DFT results

Q: What does RPBE//rev-vdW-DF2 give for the elementary step MoH2* + H* → MoH* + H2* on Mo(111) (remark: this method puts whole depositions too far uphill)?
A: The energy of reaction with all species adsorbed separately is 1.02 eV.

Task: estimate the optB88-vdW//rev-vdW-DF2 result for the reaction cyclo[C(CHCH2)CHCHCHCH]* → cyclo[C(CHCH)CHCHCHCH]* + H* on Ni(111) (remark: not checked against measurements).
Answer: energy of reaction with all species adsorbed separately 0.05 eV